## ZrTi₂SnS₈ in P2/m, No. 10, substitutional niobium on the tin site, 1/4 substitution
PET-OMat-S+D3(BJ) (machine-learned potential) results
substitution energy: -1.95 eV